{"compound": "cubic double perovskite Sr2AlTaO6", "system": "substitutional Se impurity at the Ta site, substituted fraction x = 1/4", "method": "DFT (r2SCAN)", "lattice constant a [Å]": 7.763, "mean distance between the dopant and its 6 nearest neighbours [Å]": 1.927, "ΔV/V (per-atom volumes) [%]": -0.930}
{"compound": "V10Ga6C", "space_group": "P-31m", "method": "DFT (r2SCAN)", "lattice constant a [Å]": 7.300, "c-axis length [Å]": 4.859}
{"compound": "Ti2Nb3Ge3", "space_group": "P63/mcm", "method": "DFT (r2SCAN)", "lattice constant a [Å]": 7.621, "c-axis length [Å]": 5.175}
{"compound": "Hg1 Li2 Sn1 Te4", "space_group": "I-42m", "method": "DFT (r2SCAN)", "lattice constant a [Å]": 6.405, "c-axis length [Å]": 12.85}